HSE06+rVV10 on r²SCAN+rVV10 geometries run on W single atom on divacancy-defective freestanding h-BN monolayer, adsorption site, 70-atom periodic sheet finished: ε_HOMO relative to E_vac on the atom's side = -4.75 eV, lowest unoccupied level relative to vacuum on the atom side = -2.78 eV